Calculated properties

[vdW-DF2] GaInAsSb (Pmn21, #31), substitutional aluminum on the gallium site, 1 in 8: substitution energy = -0.52 eV
[HLE16] cadmium mercury telluride (Cd2HgTe3), (100) slab, about 14 Å thick ({11-20} on the underlying hexagonal axes), with S for the outermost Te: electron affinity = 5.40 eV
[r2SCAN0] strontium aluminum phosphide (SrAl2P2) (P63/mmc, #194), neutral vacancy on the phosphorus sublattice, 40-atom cell: theoretical gap between filled and empty levels = 0.000 eV
[vdW-DF3-opt2] intermetallic Zr6RhAl2 (P-62m, #189), neutral hydrogen at an interstitial site, 27-atom cell: density of states within about 0.4 eV of the Fermi level = 0.978 states/eV per atom